Simulation summary

According to DFT-PBEsol, the (001) surface of MgZr3 in Pmmn (11.0 Å film) has a work function of 3.67 eV.
According to DFT-PBEsol, Ga_{i}[0] in Ca2ZnGa3Al4 in P-4m2, tetragonal (30 atoms per supercell, pure elements as reference) has a formation energy of 1.96 eV.
According to HISS, the (001) surface plane of TiNb2Mo6 in P-1, triclinic (15.1 Å thick) has a work function of 3.98 eV.
At the DFT-HSE06 level, the (10-11) surface of Co3Al4 in R-3m (3.4 Å film) (remark: doubtful) shows a work function of 3.85 eV.